With rev-vdW-DF2, we obtain for H-precovered Mo(321) (10.8 H per nm²) with adsorbed MoO2Br2 (1.11 nm² cell) (remark: this method missed its lab check on clean surfaces; it may split as it lands; a ligand has nearly left the adsorbed molecule) a binding energy to the surface (negative if bound) of -5.02 eV.